Simulation summary

* orthorhombic yttrium orthoferrite (Pnma, #62): r2SCAN+U theoretical Eg^dir 2.69 eV; vs expt.: band gap 2.6 eV (n-type electrode)
* Ce3CmO8 (Pm-3m): DFT-HSE06 theoretical Eg^dir 1.74 eV
* Y3O4I (P4/mmm, #123): DFT-HSE06 theoretical Eg^dir 2.96 eV
* GeTeO4 (P21/m, #11): DFT-HSE06 theoretical Eg^dir 5.16 eV, bandgap calculated with spin–orbit coupling (SOC) 4.94 eV, mass density 4.58 g/cm^3, E_hull (compound itself excluded from the hull) 56 meV/atom
* NaCl-type cesium fluoride: DFT-HSE06 theoretical Eg^dir 7.49 eV
* AlCa2PCl4 (P-3m1, #164): DFT-HSE06 theoretical Eg^dir 3.33 eV
* CuCrO4 (P21/m): DFT-HSE06 theoretical Eg^dir 2.90 eV
* Nb3CsO8 (P21/m, #11): DFT-HSE06 theoretical Eg^dir 4.20 eV, bandgap calculated with spin–orbit coupling (SOC) 3.96 eV, mass density 4.52 g/cm^3, E_hull (compound itself excluded from the hull) 22 meV/atom
* SnAgBr3 (R3c, #161): DFT-HSE06 theoretical Eg^dir 3.22 eV
* spinel GeSi2N4: DFT-HSE06 theoretical Eg^dir 4.70 eV
* Cu3ZnInSnO6 (P6322): DFT-HSE06 theoretical Eg^dir 1.87 eV, bandgap calculated with spin–orbit coupling (SOC) 1.81 eV, mass density 6.28 g/cm^3, E_hull (compound itself excluded from the hull) 7 meV/atom
* LiBa2BiTe (P63/mmc): DFT-HSE06 theoretical Eg^dir 1.96 eV, bandgap calculated with spin–orbit coupling (SOC) 0.79 eV
* SrTe2O7 (P212121, #19): DFT-HSE06 theoretical Eg^dir 3.43 eV
* NaNiVO4 (P4122): DFT-HSE06 theoretical Eg^dir 4.17 eV
* ilmenite cadmium metastannate (R-3, #148): DFT-HSE06 theoretical Eg^dir 2.86 eV, bandgap calculated with spin–orbit coupling (SOC) 2.78 eV; vs expt.: band gap 3.07 eV (ilmenite)
* BiTi2TaP6O24 (R3, #146): r2SCANh theoretical Eg^dir 3.02 eV, bandgap calculated with spin–orbit coupling (SOC) 3.05 eV, mass density 3.78 g/cm^3, E_hull (compound itself excluded from the hull) 49 meV/atom